Crystal & System & Theory & Remark & Segregation energy from a substitutional site in bulk Si (negative if bound) (most stable site) [eV] \\
\hline
Au substituting for Si at the Σ19 (331)[1-10] symmetric tilt grain boundary in diamond-cubic Si & charge 0, one solute atom per 0.97 nm² & DFT-r2SCAN & not checked against measurements & -0.64 \\